Q: What does rev-vdW-DF2 give for atomic H adsorbed on Mo(110) precovered with 2.3 PhEt per nm² (1.75 nm² cell, PhEt: ethylbenzene)?
A: The smallest bond length between H of the adsorbate and Mo of the surface is 1.92 Å.